First-principles data

According to DFT (r2SCAN), one added water molecule (whole or as two hydroxyls) in amorphous InGaZnO4 (cooled at 270 K/ps) (charge 0, as two hydroxyls, with O bonded to Ga at 1.85 Å, In at 2.09 Å, and O bonded to Zn at 1.96 Å, Zn at 2.01 Å, Zn at 2.15 Å) (remark: a learned potential made the glass) has a highest harmonic wavenumber of the defect with the host atoms frozen of 3667 cm^-1 and an average Bader charge of those O atoms of -1.28 e.